First-principles data

Calculations on a (113)-oriented orthorhombic B1 Mo1 W1 surface (Fmmm, orthorhombic) with PBEsol yield an E_vac − EF of 4.8 eV.
With HSE06, we obtain for tetragonal Ag2 Al1 In1 Se4 (I-4, tetragonal) an n-type Fermi surface complexity factor Nv*K* from HSE06 of 0.9, a minimum eigenvalue of the electron effective mass tensor at the HSE06 level of 0.15 m_0, a me* (HSE06, heaviest direction) of 0.15 m_0, a HSE06 minimum direct CB1–CB2 splitting near the CBM of 1.86 eV, an assured HSE06 conduction-band complexity factor of 0.9 and an assured conduction-band density of states effective mass at the HSE06 level of 0.14 m_0.